vdW-DF3-opt2 run on MgSb4Te7 in P-3m1 finished: ρ_calc = 6.15 g/cm3, E_hull (compound itself excluded from the hull) = 4 meV atom⁻¹
DFT-r2SCAN run on ZrAg8La7O16 in Cm, no. 8 finished: ρ_calc = 6.04 g/cm3, E_hull (compound itself excluded from the hull) = 118 meV atom⁻¹, cohesive energy (E_coh) = 5.51 eV/atom
r2SCAN+rVV10 run on Ta3SeI7 in P6_3mc, no. 186 finished: ρ_calc = 7.37 g/cm3, E_hull (compound itself excluded from the hull) = -20 meV atom⁻¹, cohesive energy (E_coh) = 4.07 eV/atom
DFT-r2SCAN run on Sr4Ba3O7 in Immm, no. 71 finished: ρ_calc = 5.46 g/cm3, E_hull (compound itself excluded from the hull) = 36 meV atom⁻¹, cohesive energy (E_coh) = 5.21 eV/atom
DFT-r2SCAN run on Hf3YN4 in Cmmm, no. 65 finished: ρ_calc = 11.57 g/cm3, cohesive energy (E_coh) = 7.20 eV/atom, density of states at the Fermi level = 0.26 per eV per atom
r2SCAN+rVV10 run on MgCdSeS in P3m1 finished: ρ_calc = 4.05 g/cm3, E_hull (compound itself excluded from the hull) = 64 meV atom⁻¹, cohesive energy (E_coh) = 3.38 eV/atom
DFT-r2SCAN run on AuPt2H2 in I4/mmm, no. 139 finished: ρ_calc = 17.67 g/cm3, E_hull (compound itself excluded from the hull) = 118 meV atom⁻¹, cohesive energy (E_coh) = 3.77 eV/atom, density of states at the Fermi level = 0.18 per eV per atom
rev-vdW-DF2 run on Ga2Sb2Te5 in P-3m1, no. 164 finished: ρ_calc = 5.83 g/cm3, E_hull (compound itself excluded from the hull) = 113 meV atom⁻¹, density of states at the Fermi level = 0.41 per eV per atom
DFT-HSE06 run on TlNdSe2 in R-3m finished: ρ_calc = 6.76 g/cm3, E_hull (compound itself excluded from the hull) = -30 meV atom⁻¹
r2SCAN+rVV10 run on Ba19Ga9N9 in C2/m finished: ρ_calc = 5.34 g/cm3, E_hull (compound itself excluded from the hull) = 39 meV atom⁻¹, cohesive energy (E_coh) = 3.67 eV/atom, density of states at the Fermi level = 0.25 per eV per atom
DFT-r2SCAN run on NdMg2Ga4 in Immm finished: ρ_calc = 5.29 g/cm3, E_hull (compound itself excluded from the hull) = 5 meV atom⁻¹, density of states at the Fermi level = 0.35 per eV per atom
r2SCAN+rVV10 run on UNa2GeO6 in P4_2/m, no. 84 finished: ρ_calc = 5.46 g/cm3, E_hull (compound itself excluded from the hull) = -8 meV atom⁻¹, cohesive energy (E_coh) = 5.50 eV/atom